Calculated properties

PET-OMat-S (machine-learned potential) gives rhombohedral LaFe2BiO6 (space group R-3) (remark: not the ground state) an elastic stiffness c44 of 37.81 GPa, a VRH Poisson's ratio of 0.329, an isotropic aggregate VP of 5.510 km s⁻¹, a vt (polycrystal) of 2.780 km s⁻¹ and a Debye temperature ΘD from the average sound velocity of 372.9 K.

HSE12s gives BaYRe4P4 (space group P4/mmm) (at 3 GPa) a computed band gap of 0.0 eV.

HSEsol predicts that trigonal Ta3NbW2C3 (space group P3m1) (P3m1 order with 12% unlike pairs) (remark: doubtful: it includes the strain energy of another functional's geometry) has an energy difference ΔE with respect to the P3m1 arrangement having 0% dissimilar-atom pairs of -9.448 meV atom⁻¹.

DFT-r2SCAN gives MgCd4Zn2Te7 (space group Imm2) (-1% uniaxial strain along [100]) a d_max from Zn to its first coordination shell of 2.689 Å and an average transverse strain of 0.314 %.

PET-OMat-S (machine-learned potential) gives Mn2Fe3Rh2Ni3 (space group P4/mmm) (remark: without LO-TO splitting) a highest-frequency Γ mode without LO–TO splitting of 271 cm⁻¹.

DFT-HSE06 predicts that tetragonal Sr2RhCdN (space group P4/mmm) (+2% uniaxial strain along [001], other dimensions held) has a computed band gap of 0.0 eV.

DFT-r2SCAN predicts that tetragonal Ga5N4P (space group I-4m2) (+1% biaxial strain in the (001) plane, other dimensions held) has a mean distance to the closest neighbouring atom of 2.024 Å, a smallest first-neighbour distance of phosphorus of 2.266 Å and a d_max from P to its first coordination shell of 2.266 Å.

r2SCAN+rVV10 predicts that RhCu4Al5 (space group C2/m) (+4.5% biaxial strain in the (010) plane) has a density of electronic states g(E) within roughly 0.2 eV on either side of the Fermi level of 0.277 states/eV per atom, an energy relative to the unstrained structure of 42.28 meV atom⁻¹ and an average in-plane stress (tensile positive) of 9.556 GPa.